{"formula": "antipolar orthorhombic (Pbca) HfO2 with La on 6.25% of the cation sites and Ta on 6.25% of the cation sites", "case": "clamped to the polar phase's (001) plane at -2% biaxial strain, in its own lowest orientation, one quasi-random Hf28La2Ta2O64 cell", "xc": "r²SCAN+rVV10", "remark": "not checked against measurements", "ΔE relative to the polar Pca2_1 film [meV per formula unit]": -48.4}
{"formula": "charge-compensated Er-doped tetragonal ZrO₂ (P42/nmc) with Er on 6.25% of cation sites and vacancies on 1.56% of O sites", "case": "clamped to the polar phase's (111) plane at +2% biaxial strain, in its own lowest orientation, one quasi-random Zr30Er2O63 cell", "xc": "HSE06 on r²SCAN+rVV10 geometries", "remark": "the same calculation in r2SCAN+rVV10 missed its lab check; the tetragonal cell is distorted, and is tetragonal only on average", "ΔE relative to the polar Pca2_1 film [meV per formula unit]": -7.0}
{"formula": "antipolar orthorhombic (Pbca) ZrO₂ co-doped with 6.25 cat.% Y and 6.25 cat.% Nb", "case": "clamped to the polar phase's (001) plane at +2% biaxial strain, in its own lowest orientation, one quasi-random Zr28Y2Nb2O64 cell", "xc": "r2SCAN meta-GGA", "remark": "not checked against measurements", "ΔE relative to the polar Pca2_1 film [meV per formula unit]": -7.7}
{"formula": "antipolar orthorhombic (Pbca) ZrO2 with Be on 3.12% of the cation sites and compensating vacancies on 1.56% of the O sites", "case": "clamped to the polar phase's (111) plane at 0% biaxial strain, in its own lowest orientation, one quasi-random Zr31BeO63 cell", "xc": "DFT-LDA", "remark": "not checked against measurements", "ΔE relative to the polar Pca2_1 film [meV per formula unit]": -10.7}
{"formula": "polar orthorhombic (Pca21) ZrO2 with Ga on 12.5% of the cation sites and compensating vacancies on 3.12% of the O sites", "case": "clamped to the polar phase's (111) plane at +2% biaxial strain, in its own lowest orientation, one quasi-random Zr28Ga4O62 cell", "xc": "r2SCAN meta-GGA", "remark": "not checked against measurements; the polar phase is strongly distorted; the best-oriented polar phase is strongly distorted", "ΔE relative to the polar Pca2_1 film [meV per formula unit]": -1.5}
{"formula": "lanthanum-doped ZrO₂, monoclinic P21/c polymorph, 6.25% cation-site substitution, 1.56% of O sites vacant as compensation", "case": "clamped to the polar phase's (111) plane at 0% biaxial strain, in its own lowest orientation, one quasi-random Zr30La2O63 cell", "xc": "GGA-PBEsol", "remark": "not checked against measurements; the monoclinic phase is strongly distorted", "ΔE relative to the polar Pca2_1 film [meV per formula unit]": 54.7}
{"formula": "tetragonal (P42/nmc) Hf0.5Zr0.5O2 with Ba on 6.25% of the cation sites and compensating vacancies on 3.12% of the O sites", "case": "clamped to the polar phase's (001) plane at +2% biaxial strain, in its own lowest orientation, one quasi-random Hf15Zr15Ba2O62 cell", "xc": "DFT-LDA", "remark": "the same calculation in r2SCAN+rVV10 missed its lab check; the tetragonal cell is distorted, and is tetragonal only on average", "ΔE relative to the polar Pca2_1 film [meV per formula unit]": -1.3}
{"formula": "antipolar o-Hf₀.₅Zr₀.₅O₂ (Pbca) with 12.5% Ga cation substitution compensated by 3.12% vacancies on the O sublattice", "case": "clamped to the polar phase's (001) plane at -2% biaxial strain, in its own lowest orientation, one quasi-random Hf14Zr14Ga4O62 cell", "xc": "DFT-LDA", "remark": "not checked against measurements", "ΔE relative to the polar Pca2_1 film [meV per formula unit]": -9.9}